Simulation summary

LuAlWO6 in P312 was studied in r2SCAN, where its theoretical density equals 7.790 g/cm^3, its average nearest-neighbor distance equals 1.942 angstrom, its lattice constant a equals 4.990 angstrom, its lattice constant c equals 4.763 angstrom and its average distance from the Lu site to its 6 nearest neighbors equals 2.246 angstrom.
CsGaPH in No. 156 was studied in RPA@r2SCAN, where its formation energy from the elements equals -0.45 eV atom⁻¹.
Ga4NAs2Sb in I-42m (at 1.5 GPa) was studied in MACE-MPA-0 (machine-learned potential) (remark: without LO-TO splitting), where its highest phonon wavenumber at q = 0 (without LO–TO splitting) equals 353 cm-1.
Y2BiSbO8 in No. 65 was studied in PET-OMAD-S (machine-learned potential), where its shear modulus (VRH average) equals 50.73 GPa, its Young's modulus E in the Hill approximation equals 136.5 GPa, its VRH Poisson's ratio equals 0.346, its polycrystalline longitudinal elastic wave velocity vl equals 5.806 km s⁻¹, its transverse elastic wave velocity in the polycrystal equals 2.820 km s⁻¹ and its Debye temperature ΘD from the average sound velocity equals 393.2 K.